Calculated properties

We ran HSE06 hybrid DFT on Ta₃Cr₄ [I4/mmm] (in the unit cell of Ta₃Nb₄) and found that its density of states within about 0.2 eV of the Fermi level is 0.558 states/eV per atom, its spin polarisation near the Fermi level is -71.57 % and its largest spin moment on one atom is 3.872 μB.
When HfMnAg [I4mm] is calculated with DFT (PBEsol), the density of states within about 0.2 eV of the Fermi level is 0.840 states/eV per atom, the mean Fermi velocity is 3.068 10⁵ m/s, the spin polarisation near the Fermi level is -55.68 %, the elastic constant C11 is 135.2 GPa, the elastic constant C12 is 137.4 GPa and the elastic constant C13 is 106.1 GPa.